Calculations on the (20-21) surface plane of Ga6Cs2Ge3Te14 [No. 164] with r²SCAN+rVV10 yield a surface formation energy of 0.39 J/m².

Calculations on the (201) surface plane of MnCdGeO4 [No. 62] with r²SCAN+U+rVV10 yield a surface formation energy of 1.16 J/m².

Calculations on the (10-2) surface plane of Cr2Se2S [No. 15] with r²SCAN+rVV10 yield a surface formation energy of 0.85 J/m².

Calculations on the (113) surface plane of BaB6O [No. 123] with r2SCAN yield a surface formation energy of 1.82 J/m².

Calculations on the (100) surface of HgSnAs2 [I-42d] with r²SCAN+rVV10 yield a surface formation energy of 0.70 J/m².

With r2SCAN, we obtain for the (211) surface plane of Co4H [No. 221] a surface formation energy of 2.24 J/m².

Calculations on the (10-11) surface plane of PtRhCo6 [No. 187] with r2SCAN yield a surface formation energy of 2.35 J/m².

With r2SCAN, we obtain for the (231) surface plane of AlNiCo3Si3 [No. 1] (without spin polarization) a surface formation energy of 2.30 J/m².

With r2SCAN, we obtain for the (105) surface plane of Mn3Cr2H5 [No. 139] a surface formation energy of 1.41 J/m².

Calculations on the (100) surface plane of Pt8Ni8Sc6Si7 [No. 225] with r2SCAN yield a surface formation energy of 1.94 J/m².

Calculations on the (001) surface plane of Rb2Se2O7 [No. 1] with r2SCAN yield a surface formation energy of 0.18 J/m².

Calculations on the (11-20) surface plane of GaCo3Sc3Ge2 [No. 189] with r2SCAN yield a surface formation energy of 1.93 J/m².

With r2SCAN, we obtain for the (010) surface of MoB2O6 [Pmn21] (remark: perhaps lowered by a distortion) a surface formation energy of 0.25 J/m².

Calculations on the (111) surface of Li3TiN2 [Ia-3] with r2SCAN yield a surface formation energy of 0.52 J/m².

With r2SCAN, we obtain for the (010) surface of AlOF [Pnma] a surface formation energy of 0.47 J/m².

Calculations on the (111) surface plane of Tc8Ba7O24 [No. 221] with r2SCAN yield a surface formation energy of 1.37 J/m².